- TaPtRhZn (I-4m2): PBEsol (remark: doubtful) direction-averaged ω_p 2.935 eV, basal-plane Drude plasma energy ħω_p 2.325 eV, ρ_0λ averaged over transport directions 26.74 10⁻¹⁶ Ω m², basal-plane resistivity scaling figure of merit (ρ_0λ) 38.82 10⁻¹⁶ Ω m²
- In1 N1 Sc2 Zn1 (P4/mmm), using the MgSc₂InN cell parameters: r2SCAN (remark: doubtful) direction-averaged ω_p 2.935 eV, free-carrier plasma energy in the c direction 2.831 eV, ρ_0 × λ (∥ c) 34.86 10⁻¹⁶ Ω m²
- Al1 La1 Ni1 (C2/m): r2SCAN (remark: doubtful) direction-averaged ω_p 3.016 eV
- Au1 Ir1 Sr4 (P4/mmm): r2SCAN (remark: doubtful) direction-averaged ω_p 1.574 eV, basal-plane Drude plasma energy ħω_p 1.605 eV, free-carrier plasma energy in the c direction 1.509 eV, ρ_0λ averaged over transport directions 93.56 10⁻¹⁶ Ω m², basal-plane resistivity scaling figure of merit (ρ_0λ) 91.74 10⁻¹⁶ Ω m², ρ_0 × λ (∥ c) 97.43 10⁻¹⁶ Ω m²
- Hf1 Nb1 Pd1 (P4/nmm), using the HfNbAg cell parameters: r2SCAN (remark: doubtful) direction-averaged ω_p 4.221 eV, basal-plane Drude plasma energy ħω_p 4.314 eV
- ordered Hf₀.₅Zr₀.₅Al₂ (F4̄3m): PBEsol direction-averaged ω_p 1.658 eV, ρ_0λ averaged over transport directions 57.36 10⁻¹⁶ Ω m², Hill-averaged Poisson ratio 0.180, polycrystalline longitudinal sound velocity 6.460 km s⁻¹, polycrystalline transverse sound velocity 4.034 km s⁻¹, elastic-constant Debye temperature T_D 513.2 K
- rutile-type RuO₂, applied [110]–[001] shear of +5.4%: r2SCAN direction-averaged ω_p 3.451 eV, ρ_0λ averaged over transport directions 13.45 10⁻¹⁶ Ω m², total energy per atom referenced to zero strain 11.57 meV per atom, shearing stress (τ) 6.604 GPa; vs measured: unstrained RuO2 (P42/mnm): plasma energy = 5.22 eV (Drude term of Drude-Lorentz fit, bulk)
- Al2 Cu3 La1 (P6/mmm): r2SCAN direction-averaged ω_p 4.746 eV, basal-plane Drude plasma energy ħω_p 4.203 eV, free-carrier plasma energy in the c direction 5.680 eV, ρ_0λ averaged over transport directions 13.23 10⁻¹⁶ Ω m², basal-plane resistivity scaling figure of merit (ρ_0λ) 16.24 10⁻¹⁶ Ω m², ρ_0 × λ (∥ c) 9.653 10⁻¹⁶ Ω m²